{"formula": "Mg3Y3Pt2Al", "sg": "No. 157", "xc": "rSCAN", "density of states within about 0.4 eV of the Fermi level [states/eV per atom]": 0.666}
{"formula": "Ti2Ir3Sn2", "sg": "R3m", "case": "(11-20) surface, 6.6 Å film", "xc": "BEEF-vdW", "remark": "doubtful: it includes the strain energy of another functional's geometry", "surface energy [J/m²]": 1.39}
{"formula": "CaNiAsN", "sg": "No. 129", "case": "barium incorporated on the calcium sublattice (Ba_{Ca}), 1 out of 8", "xc": "r2SCAN", "substitution energy [eV]": 0.95}
{"formula": "MoRu3Al2", "sg": "No. 123", "case": "(110) surface, film thickness 6.3 Å", "xc": "HSE06", "calculated band gap [eV]": 0.00}
{"formula": "Y2ScZn", "sg": "No. 99", "xc": "LDA", "density of states within about 0.4 eV of the Fermi level [states/eV per atom]": 1.313}
{"formula": "Cr3Mn4", "sg": "No. 139", "case": "(001) surface, film thickness 9.7 Å", "xc": "HSEsol", "density of states within about 0.2 eV of the Fermi level [states/eV per atom]": 0.575}
{"formula": "La6SnP2Se3", "sg": "No. 2", "case": "sulfur incorporated on the selenium sublattice (S_{Se}) (site 1 of 2), 1 out of 9", "xc": "r2SCAN", "substitution energy [eV]": -0.28}
{"formula": "VPd2Au2", "sg": "I4/mmm", "xc": "r²SCAN+SOC", "calculated band gap [eV]": 0.00}
{"formula": "BeTlBr3", "sg": "No. 12", "case": "(001) surface, film thickness 16.3 Å", "xc": "GAM", "electron affinity [eV]": 2.81}
{"formula": "beta-InSe", "sg": "No. 194", "case": "aluminum incorporated on the selenium sublattice (Al_{Se}), 1 out of 16", "xc": "vdW-DF2", "remark": "doubtful: it includes the strain energy of another functional's geometry", "substitution energy [eV]": 2.26}
{"formula": "WMo2O6", "sg": "No. 136", "case": "(001) surface, film thickness 12.1 Å", "xc": "HSE06", "remark": "doubtful: it includes the strain energy of another functional's geometry", "surface energy [J/m²]": 1.30}
{"formula": "Ga2SeS", "case": "sheet", "xc": "HSE06", "calculated widest gap near the Fermi level [eV]": 3.120, "calculated gap between filled and empty levels [eV]": 3.120}
{"formula": "InGa6P5As2", "sg": "No. 160", "case": "neutral vacancy on the gallium sublattice (V_{Ga}) (site 3 of 6), 42-atom supercell", "xc": "HSE06", "calculated widest gap near the Fermi level [eV]": 0.759, "calculated gap between filled and empty levels [eV]": 0.000}
{"formula": "MnGa", "sg": "R-3m", "case": "Cu substituting for Mn (site 1 of 3), 1 in 13", "xc": "HSE06", "remark": "doubtful: it includes the strain energy of another functional's geometry", "substitution energy [eV]": -3.57}
{"formula": "HoSF", "sg": "P4/nmm", "xc": "PBEsol", "largest spin moment on one atom [μB]": 3.797}
{"formula": "La2Sc2Ge2N", "sg": "No. 139", "case": "neutral antisite germanium on the scandium sublattice (Ge_{Sc}), 35-atom supercell", "xc": "BLYP", "density of states within about 0.4 eV of the Fermi level [states/eV per atom]": 0.614}